underdense amorphous InGaZnO₄ of density 4.75 g/cm³, H atom (neighbours Ga at 1.56 Å (which has 3 O); nearest O at 2.70 and 2.84 Å) at an O vacancy holding one H (charge 0; as H on metal; the missing O was bonded to 2 In and 1 Ga; nearest metals Ga at 1.7 Å, In at 2.7 Å, Zn at 3.3 Å, Ga at 3.3 Å and In at 3.4 Å) / HSE06 on r2SCAN geometries (remark: a learned potential made the glass) / s-channel spin population in the atom's projector augmented-wave sphere 0.001 electrons